At the HSE06 level, Hf2Ag7Au [Amm2] shows a theoretical energy band gap of 0.00 eV.

At the HSE06 level, phosphorus replacing sulfur (PS) (site 2 of 2) in Ge3S2Se [P21/m] (1 in 8) (remark: doubtful: it includes the strain energy of another functional's geometry) shows a substitutional energy of 1.02 eV.

At the HSE06 level, RhRuCa2O6 [C2/m] shows a net magnetization of 0.30 μ_B/atom.

At the HSE06 level, a neutral lithium-on-yttrium antisite (LiY) in YLiS2 [I41/amd] (32-atom cell) shows a theoretical largest energy gap near the Fermi level of 2.717 eV, a theoretical energy gap between occupied and unoccupied states of 0.000 eV, a M_tot per cell of 2 Bohr magnetons and a largest atomic spin magnetic moment of 0.158 Bohr magnetons.

At the PBEsol level, a (110)-oriented CoMn3 surface [P4/mmm] (5.9 Å film) (remark: doubtful) shows a mean nearest-neighbour (NN) spacing of 2.399 angstrom, a geometric slab thickness excluding atomic radii of 4.173 angstrom and a separation of the closest pair of atoms of 2.355 angstrom.

According to CHGNet 0.3.0 (machine-learned potential), a (100)-oriented InPd2SrSi surface [P4/nmm] (6.5 Å film) has a specific surface energy of 0.55 J/m^2.

At the vdW-DF2 level, a slab cut parallel to the (11-20) plane of CuKCl2 (about 10 Å thick (on the ordered crystal's own axes)) shows an IP of 5.74 eV.

According to PBEsol, As substituting for Ga in InGaZnO4 [R3m] (1 in 4) (remark: doubtful: two programs disagree under PBEsol) has a substitutional energy of 3.29 eV.